The recoil ejection of HfF from the surface of fluorinated monoclinic HfO2(-111), with 18.3 F per nm², then modified (O replaced by 2 F: 2.3 per nm²) (kick along the outward normal to the group HfF as a whole, which has 4 Hf-F and 1 Hf-O bonds to the surface and whose Hf lies 2.01 Å below the highest atom, 1.31 nm² cell at 0 K, one trajectory after a recoil of 11.92 eV, the departing fragment being the kicked atoms with any ligands that hung on them, less any that have broken away) was studied in r²SCAN molecular dynamics, where its magnetic moment within the departing fragment's atomic spheres at 15.87 fs equals 0.00 μB, its magnetic moment within the departing fragment's atomic spheres at 35.54 fs equals 0.00 μB, its magnetic moment within the departing fragment's atomic spheres at 59.54 fs equals 0.00 μB, its magnetic moment within the departing fragment's atomic spheres at 92.54 fs equals 0.00 μB, its magnetic moment within the departing fragment's atomic spheres at 131.54 fs equals 0.00 μB and its magnetic moment within the departing fragment's atomic spheres at 170.54 fs equals 0.00 μB.